DFT results

compound  space group  system  theory  remark  result
Mg2Pt4Pd2B  -  thin film exposing the (101) face, thickness ≈ 9 Å, indexed as {111} in the underlying cubic cell, Cd substituted for the outermost Mg  DFT (PBEsol)  doubtful  density of states within about 0.2 eV of the Fermi level 0.562 states/eV per atom
PdNiCuIn2 (11-20)  P3m1, trigonal  8.6 Å thick  HSE06 hybrid DFT  doubtful  density of states within about 0.2 eV of the Fermi level 0.418 states/eV per atom
Pt3Ni (100)  I4/mmm, tetragonal  5.7 Å thick  DFT (PBEsol)  -  density of states within about 0.2 eV of the Fermi level 1.596 states/eV per atom; spin polarisation near the Fermi level -35.26 %; largest spin moment on one atom 0.855 μB
Ag2ZnIn  I4/mmm  (100) surface, 8.3 Å film  r2SCAN meta-GGA  -  density of states within about 0.2 eV of the Fermi level 0.351 states/eV per atom
Ti3V2N4 (110)  C2/m, monoclinic  11.1 Å thick  r2SCAN meta-GGA  -  density of states within about 0.2 eV of the Fermi level 0.415 states/eV per atom
Au5Ag4Zn4 (110)  I4/m, tetragonal  7.1 Å thick  DFT (PBEsol)  doubtful  density of states within about 0.2 eV of the Fermi level 0.277 states/eV per atom
W7Mo5 (100)  C2/m, monoclinic  6.7 Å thick  HSE12s  -  density of states within about 0.2 eV of the Fermi level 0.637 states/eV per atom
Au6Zn8Ga (10-11)  R-3, rhombohedral  11.9 Å thick  HSE06 hybrid DFT  doubtful: the cells may differ in a second way, such as a distortion that only some of them made, so their differences needn't come from the stated change  density of states within about 0.2 eV of the Fermi level 0.232 states/eV per atom
Ag4Cu  R-3m  -  HSE06 hybrid DFT  -  density of states within about 0.2 eV of the Fermi level 0.233 states/eV per atom
Co3Si  -  thin film exposing the (100) face, thickness ~8 Å, Rh replacing the outermost Co atoms  HSE12s  -  density of states within about 0.2 eV of the Fermi level 0.234 states/eV per atom; spin polarisation near the Fermi level 38.69 %; largest spin moment on one atom 2.229 μB
IrPt8 (110)  I4/mmm, tetragonal  5.9 Å thick  vdW-DF2  -  density of states within about 0.2 eV of the Fermi level 1.656 states/eV per atom
gallium (Ga)  -  thin film exposing the (010) face, thickness ~12 Å, In replacing the outermost Ga atoms  DFT-LDA  doubtful  density of states within about 0.2 eV of the Fermi level 0.410 states/eV per atom
Ag4SnSe5  -  thin film exposing the (001) face, thickness ~8 Å, Zr replacing the outermost Sn atoms  r2SCAN meta-GGA  doubtful  density of states within about 0.2 eV of the Fermi level 0.474 states/eV per atom
LaPtPdIn  P6_3mc, hexagonal  -  r2SCAN-L  -  density of states within about 0.2 eV of the Fermi level 0.534 states/eV per atom
In2AsSb (010)  C2/m, monoclinic  10.1 Å thick  DFT (PBEsol)  -  density of states within about 0.2 eV of the Fermi level 0.319 states/eV per atom
Sc4Ru3Si  -  thin film exposing the (110) face, thickness ≈ 9 Å, indices referred to the ordered cell  HSE03  -  density of states within about 0.2 eV of the Fermi level 0.608 states/eV per atom